Calculated properties

r2SCAN+rVV10 run on a-Al2O3 with an OH site density of 7.2 sites/nm², reaction OH* + PhCOOH → C7H5O2* + H2O (PhCOOH = benzoic acid), 1.11 nm² supercell (remark: this method missed its lab check on barriers; a lower path may exist; an unconfirmed saddle; one patch of a glass that a learned potential made; the slab has a lower form) finished: ΔETS (vs. separated reactants) = -1.18 eV
optB88-vdW//r2SCAN+rVV10 run on clean (0001) surface of ruthenium, reaction Ru(chd)(CO)3 → C9H7O3Ru* + H* (by C-H scission; Ru(chd)(CO)3 = tricarbonyl(1,3-cyclohexadiene)ruthenium) at a full inhibitor layer of acetylacetone (enol) (bound by Hacac → C5H7O2* + ½ H2; 2.5 per nm²), 1.57 nm² supercell (remark: not checked against measurements; the inhibitors move aside, over an unknown barrier) finished: ΔETS (vs. separated reactants) = 0.47 eV, activation energy from the adsorbed state = 1.37 eV, ETS(inhibited) − ETS(uninhibited), each at its best site = 2.60 eV, adsorbed-product state energy with respect to the isolated reactants = 0.10 eV
r2SCAN+rVV10 run on clean (110) surface of tungsten, reaction Ta(NtBu)(NMe2)3 → C10H26N4Ta* + H* (by C-H scission; Ta(NtBu)(NMe2)3 = (tert-butylimido)tris(dimethylamido)tantalum) at a full inhibitor layer of butanethiol (bound by BuSH → C4H9* + S* + ½ H2; 2.7 per nm²), less one molecule per cell,, 1.48 nm² supercell (remark: not checked against measurements; an unconfirmed saddle; the inhibitors move aside, over an unknown barrier) finished: ΔETS (vs. separated reactants) = -0.30 eV, activation energy from the adsorbed state = 0.80 eV, ETS(inhibited) − ETS(uninhibited), each at its best site = 3.72 eV
HSE06-D3(BJ)//r2SCAN+rVV10 run on methylated amorphous SiO2 (a model of SiOCH), with 2.8 Si-CH3 and 1.4 OH per nm², reaction [C2H3O2]* + MoCl5 → Cl* + [C2H3O2]MoCl4 at a full inhibitor layer of acetic acid (bound by AcOH + OH* → C2H3O2* + H2O; 0.7 per nm²), 1.45 nm² cell (remark: not checked against measurements; from a constrained structure, not a true saddle; one patch of a glass that a learned potential made; the slab may have a lower form) finished: ΔETS (vs. separated reactants) = 0.69 eV, activation energy from the adsorbed state = 1.35 eV
rev-vdW-DF2//r2SCAN+rVV10 run on bare Cu(111), reaction [C4H9O3P]H* + Hf(NMe2)4 → [C4H9O3P]Hf(NMe2)3* + HNMe2 (Hf(NMe2)4 = tetrakis(dimethylamido)hafnium) at a full inhibitor layer of butylphosphonic acid (bound by BuPO3H2 → PC4H10O3* + ½ H2; 5.4 per nm²), 1.48 nm² cell (remark: not checked against measurements; from a constrained structure, not a true saddle) finished: ΔETS (vs. separated reactants) = 2.36 eV, activation energy from the adsorbed state = 2.85 eV
ωB97M-V//r2SCAN+rVV10 run on a-HfO2 with an OH site density of 6.7 sites/nm², reaction O-H* + Hf(NMe2)4 → O-Hf(NMe2)3* + HNMe2 (Hf(NMe2)4 = tetrakis(dimethylamido)hafnium) at a full inhibitor layer of butylamine (bound by BuNH2 + OH* → C4H10N* + H2O; 4.2 per nm²), 1.19 nm² supercell (remark: not checked against measurements; a surface atom is drawn up, over an unknown barrier; an unconfirmed saddle; one patch of a glass that a learned potential made) finished: ΔETS (vs. separated reactants) = 1.56 eV, activation energy from the adsorbed state = 2.41 eV, ETS(inhibited) − ETS(uninhibited), each at its best site = 3.69 eV
HSE06-D3(BJ)//r2SCAN+rVV10 run on amorphous Si3N4 with 4.3 NH2 and 4.3 NH per 100 Å² of surface, reaction [C4H11N]* + HfCl4 → [C4H11N]·HfCl4* at a full inhibitor layer of butylamine (bound by BuNH2 → C4H11N*; 1.7 per nm²), 1.16 nm² supercell (remark: not checked against measurements; an unconfirmed saddle; its edge-sharing tetrahedra may be unusually reactive; one patch of a glass that a learned potential made; the reference layer relaxed to a lower form; the slab has a lower form) finished: ΔETS (vs. separated reactants) = -0.92 eV, activation energy from the adsorbed state = 1.67 eV
r2SCAN+rVV10 run on bare TiN(100), reaction [C5H4N]* + Ru(tmm)(CO)3 → [C5H4N]Ru(tmm)(CO)2* + CO (Ru(tmm)(CO)3 = tricarbonyl(trimethylenemethane)ruthenium) at a full inhibitor layer of pyridine (bound by pyridine → C5H4N* + ½ H2; 4.5 per nm²), less one molecule per cell,, 1.78 nm² cell (remark: not checked against measurements; from a constrained structure, not a true saddle) finished: ΔETS (vs. separated reactants) = 4.25 eV, activation energy from the adsorbed state = 4.73 eV